Calculated properties

formula & space group & functional & volume [Å³/atom] \\
\hline
monoclinic Ag$_2$ZnSiS$_2$Se$_2$ & No. 5 & MACE-MPA-0 (machine-learned potential) & 23.2 \\